Simulation summary

The (001) surface of Au3Ca2Pd2 (space group C2/m) (12.8 Å thick film) was studied in r2SCAN+SOC, where its calculated bandgap energy equals 0.00 eV.
Mg7CdSi4 (space group P-43m) was studied in HSE06 (remark: doubtful: it includes the strain energy of another functional's geometry), where its enthalpy of mixing ΔH_mix from the Fm-3m end members Mg2Si and Cd2Si equals -6.532 meV per atom.
Within r²SCAN, the (110) surface of Pd5Zn6 (space group C2/m) (10.5 Å thick film) is found to have an average nearest-neighbour interatomic distance of 2.544 angstrom, a film thickness (nucleus to nucleus) of 9.653 angstrom and a shortest interatomic distance d_min of 2.478 angstrom.
Within r²SCAN, Ge2SiTa3V3 (space group P-62m) is found to have a volume per atom of 15.1 Å³/atom.